Calculated properties

formula & case & method & remark & ΔE_diss(0 K) [eV] \\
\hline
gas-phase dissociation CH2OMe⁻ (rearranged) → OCH3⁻ + CH2 & parent molecule: methoxymethyl radical & ωB97M-V//ωB97X-D3(BJ) & not checked against measurements & 4.46 \\